Simulation summary

We ran DFT-HSE06 on the neutral V_{Lu} defect in LuIr3B2 (P6/mmm) (36-atom cell, from the pure elements) (remark: doubtful: it includes the strain energy of another functional's geometry) and found that its formation energy is 4.27 eV. We ran vdW-DF2 on the neutral V_{Rh} defect (4-fold site) in CaRh2Ge2 (P4/nmm) (30-atom cell, from the pure elements) (remark: doubtful: it includes the strain energy of another functional's geometry) and found that its formation energy is 0.60 eV.